Computed values

## free-standing (001) slab of tetragonal (P42/nmc) Hf0.5Zr0.5O2 with 6 cation layers, Miller indices referred to a 3.6 × 3.6 × 5.2 Å cell, alternating Hf and Zr planes, 1 HF adsorbed per 26 Å² cell on each surface
r²SCAN+rVV10 results
remark: not checked against measurements; the film left that phase as it relaxed, and what it became depends on the search; sensitive to the arrangement of H
average cation–OH bond length for OH coordinated to 2 cations on the lower-vacuum-level face: 2.15 Å
average Bader charge of OH bonded to 2 cations on the surface with the lower vacuum level: -0.66 e